DFT results

Calculations on the etch step (*N)3Si(NH2) + HF(g) → (*N)3SiF + NH3(g) (HF replacing NH2) on amorphous Si$_{3}$N$_{4}$ with NH$_{2}$ and NH surface densities of 4.3 and 4.3 nm⁻² (Si site, reactant r(Si-N) = 1.72, 1.75, 1.77, 1.77 Å, rupture of the 1.72 Å bond, A$_{cell}$ = 1.16 nm²) with HSE06-D3(BJ)//r²SCAN+rVV10 (remark: one patch of a glass that a learned potential made; one site of one small amorphous model; the surface is metastable, as it has a lower form) yield a computed electronic gap of the starting thin slab model, counting surface states of 4.34 eV, a highest occupied orbital energy of the initial slab on the absolute vacuum scale of -5.17 eV and an E$_{LUMO}$ (slab, before reaction, vs. vacuum) of -0.83 eV. Calculations on the etch step (*O)3SiH + HF(g) + H2O(g) → (*O)2SiHF + *OH + H2O(g) (HF breaking the Si-O back bond, with H2O as the proton's relay) on (101)-oriented α-cristobalite SiO$_{2}$ with 4.9 single surface silanol groups per square nanometer (1.63 nm² surface cell) with r²SCAN+rVV10 yield a computed electronic gap of the starting thin slab model, counting surface states of 6.71 eV, a computed energy gap E$_{g}$ of the thin slab with its surface states at the transition state of 5.65 eV and a computed thin-slab band gap including surface states after the reaction step and removal of any gaseous product of 6.55 eV. With HSE06-D3(BJ)//r²SCAN+rVV10, we obtain for the etch step (*Si)2(*SiCl)Si• + CHF3(g) → (*Si)2(*SiCl)SiF + CHF2(g) (the dangling bond taking F from CHF3) on Si(100)-2×1 with the dangling bond of every dimer atom saturated by one Cl (1.18 nm² surface cell) (remark: its electronic state is in doubt; its k-points omit Γ, so the gap may be too wide) a computed energy gap E$_{g}$ of the thin slab with its surface states at the transition state of 0.44 eV. Calculations on the etch step (*Ge)(*Si)SiF2 + HF(g) → (*Ge)SiF3 + *SiH (HF breaking the Si-Si back bond; once the site has reacted with 1 F2) on (100)-oriented Si$_{0.5}$Ge$_{0.5}$ with a 2×1 surface whose dimer atoms each carry one F (at the Si that starts bonded to F at 1.59, F at 1.59, Si at 2.34 and Ge at 2.38 Å, whose 2.34 Å bond breaks, 1.22 nm² cell) with r²SCAN+rVV10 (remark: its k-points omit Γ, so the gap may be too wide; one random arrangement of the alloy) yield a computed electronic gap of the starting thin slab model, counting surface states of 1.48 eV, a computed energy gap E$_{g}$ of the thin slab with its surface states at the transition state of 1.32 eV and a computed thin-slab band gap including surface states with the products adsorbed of 1.59 eV.